Formula & Space group & System & Functional & Remark & Hole mass (harmonic mean over directions) [m_e] \\
\hline
Sc$_2$VAsO$_8$ & I$\bar{4}$, tetragonal & uniaxial [001] strain of -1% & r²SCAN & doubtful & 2.516 \\